Calculated properties

| compound | case | functional | remark | result |
|---|---|---|---|---|
| OH-terminated amorphous HfO2 (6.7 OH nm⁻²) | reaction Hf(NMe2)4 → HfC8H24N4(H)* (in which the surface's O-H bond parts, with what it took from the surface in brackets; Hf(NMe2)4 = tetrakis(dimethylamido)hafnium) at a full inhibitor layer of imidazole (bound by imidazole + OH* → C3H3N2* + H2O; 3.3 per nm²), less one molecule per cell,, A = 1.19 nm² per cell | r²SCAN+rVV10 | not checked against measurements; from a constrained structure, not a true saddle; one patch of a glass that a learned potential made | apparent activation energy relative to the separated reactants -1.57 eV |
| bare TiN(100) | Mo(CO)6 adsorbed on a full inhibitor layer of butanal (bound by butanal → C4H7O* + ½ H2; 5.6 per nm²), 1.78 nm² cell, gas at 10 Pa | transition-state theory on r²SCAN+rVV10 | not checked against measurements; with estimated vibrations | log10 of the equilibrium fractional coverage by the intact molecule at 250 °C, ignoring reactions -8.0 |